With DFT-r2SCAN, we obtain for orthorhombic CNNaS in Pnma a net magnetic moment μ of 0.00 μB/atom.